First-principles data

NaLi2S3 [Amm2]; HSE06 (remark: doubtful: it includes the strain energy of another functional's geometry); mixing energy relative to NaS and LiS in the P-62m structure: 37.72 meV/atom